We ran DD-PBE0 on HSE06 geometries on a pair made of a cadmium-on-gallium substitution and an indium-on-gallium substitution in wurtzite GaN (P6$_3$mc) (charge +1, spin 1, about C1 symmetry, nucleus: Ga with 4 N at 1.93 to 1.96 Å, 1.96 Å from the atom with the most spin) (remark: the isotropic part lacks core polarization) and found that its isotropic ⁶⁹Ga hyperfine coupling a is -41.7 MHz and its axial ⁶⁹Ga hyperfine coupling b (A∥ = a + 2b) is 1.24 MHz.

We ran PBEsol on HSE06 geometries on an osmium-on-gallium substitution in beta-Ga$_2$O$_3$ (charge +2, spin 3/2, on the Ga site with 6 O at a mean 2.00 Å, about Cs symmetry, nucleus: Ga with 6 O at 1.90 to 2.19 Å, 3.14 Å from the atom with the most spin, mean of 2 alike) (remark: the isotropic part lacks core polarization) and found that its isotropic ⁶⁹Ga hyperfine coupling a is 43.2 MHz and its axial ⁶⁹Ga hyperfine coupling b (A∥ = a + 2b) is 1.84 MHz.

When a technetium-on-gallium substitution in cubic GaP (charge -1, spin 1/2, about C3v symmetry, nucleus: Ga with 4 P at 2.37 Å, 3.81 Å from the atom with the most spin, mean of 6 alike) is calculated with r2SCAN on HSE06 geometries (remark: the isotropic part lacks core polarization; in a test radical the isotropic part was over 25% off the all-electron value), the isotropic ⁶⁹Ga hyperfine coupling a is 32.2 MHz and the axial ⁶⁹Ga hyperfine coupling b (A∥ = a + 2b) is 1.23 MHz.

We ran r2SCAN on HSE06 geometries on a tin-on-arsenic substitution in zinc blende GaAs (charge 0, spin 1/2, about C1 symmetry, nucleus: Ga with 3 As at 2.45 to 2.46 Å and 1 Sn at 2.54 Å, 2.54 Å from the atom with the most spin) (remark: probably depends on the cell's size; sensitive to the k-mesh; rough, as it's sensitive to the k-mesh; the isotropic part lacks core polarization; in a test radical the isotropic part was over 25% off the all-electron value) and found that its isotropic ⁶⁹Ga hyperfine coupling a is -33.2 MHz and its axial ⁶⁹Ga hyperfine coupling b (A∥ = a + 2b) is -1.05 MHz.